{"formula": "calcium magnesium silicide Ca2MgSi3", "sg": "#166", "xc": "PET-MAD-S 1.6 (machine-learned potential)", "C44 [GPa]": 39.71, "ν_H": 0.234, "polycrystalline P-wave velocity [km/s]": 6.357, "aggregate shear-wave velocity V_S [km/s]": 3.745, "Debye temperature Θ_D from the average sound velocity [K]": 456.1}